HSE06 on r2SCAN+rVV10 geometries predicts that a freestanding (001)-oriented Hf0.5Zr0.5O2 thin film 6 cation layers thick, cut from the ferroelectric orthorhombic Pca2_1 phase (Ps along c, interleaved Hf and Zr atomic layers, each surface carrying 2 H2O and the positive one donating 1 H⁺ to the negative one, counts per 26 Å² cell) (remark: not checked against measurements; sensitive to the arrangement of H; the k-mesh can miss a band edge) has a surface ionization energy at the positive end of the polarization of 6.74 eV, an ionization energy (IE) at the face with negative polarization charge of 6.08 eV, an electron affinity (positive polarization face) of 1.34 eV, an electron affinity E_vac − EC on the side with negative bound polarization charge of 0.68 eV and a calculated band gap (counting any surface states) of 5.4 eV. HSE06 on r2SCAN+rVV10 geometries predicts that a slab model of the monoclinic HfO2 (010) surface (P21/c, free-standing, 6 cation layers) (2 HF(ads) per side per cell, cell area 26 Å²) (remark: not checked against measurements; sensitive to the arrangement of H; the k-mesh can miss a band edge) has an ionization energy averaged over both surfaces of 8.43 eV, an electron affinity χ (two-surface average) of 2.58 eV and a calculated band gap (counting any surface states) of 5.8 eV. one-shot HSE06 on r2SCAN+rVV10 orbitals and geometries gives I41/amd TiO2 (anatase) as a freestanding (112) slab 6 cation layers thick (after in-plane lattice relaxation, areas referred to the as-cut slab, bare surfaces) (remark: this method missed its lab check; the k-mesh can miss a band edge) a bulk-referenced ionization potential (average of the two surfaces) of 8.89 eV. one-shot HSE06 on r2SCAN+rVV10 orbitals and geometries gives a slab model of the tetragonal ZrO2 (001) surface (P42/nmc, free-standing, 5 cation layers) (3.6 x 3.6 x 5.2 Å reference cell for hkl, uncovered surfaces) (remark: this method missed its lab check; the k-mesh can miss a band edge) a bulk-referenced ionization potential (average of the two surfaces) of 8.80 eV. one-shot HSE06 on r2SCAN+rVV10 orbitals and geometries predicts that a freestanding MgO thin film with (100) surfaces and 8 cation layers derived from the Fm-3m rocksalt structure (clean surface) (remark: this method missed its lab check; the k-mesh can miss a band edge) has a bulk-referenced ionization potential (average of the two surfaces) of 6.25 eV. one-shot HSE06 on r2SCAN+rVV10 orbitals and geometries gives a freestanding (100)-oriented ZrO2 thin film 6 cation layers thick, cut from the ferroelectric orthorhombic Pca2_1 phase (polar axis along c, 1×2 supercell, clean surfaces, 1 Sr substituting for Zr in the outermost cation layer, 1 O vacancy, both per 51 Å² supercell) (remark: not checked against measurements; the k-mesh can miss a band edge) an ionization energy of the surface near the dopants of 7.15 eV, a far-side ionization potential (IP) of 8.36 eV, an electron affinity of the surface near the dopants of 1.94 eV, an electron affinity (EA) at the face farther from the dopants of 3.14 eV and a calculated band gap (counting any surface states) of 5.2 eV.